1. WSi2, step along [1-11] on the (110) surface, C11b structure, unreconstructed, one layer high, from the vicinal (4 3 -1) surface with terraces 13.7 Å wide, second lowest-energy edge termination in PBEsol at midway chemical potentials, whose least coordinated atom is Si with 5 neighbours, with 1 more Si atom per period than the crystal and its terraces would have: LDA on rescaled PBEsol geometries (remark: such dipoles came out smaller than the few measured ones) step dipole moment per period (positive if it lowers the work function) -0.434 D
2. Co (P63/mmc), step along [-12-10] (that of faces tilted towards (0001)) on the (10-11) surface, unreconstructed, terrace ending in a close pair of planes, one layer high, from the vicinal (20-23) surface with terraces 10.0 Å wide, lowest-energy edge termination in PBEsol, whose least coordinated atom is Co with 7 neighbours: PBEsol (remark: such dipoles came out smaller than the few measured ones) step dipole moment per period (positive if it lowers the work function) 0.136 D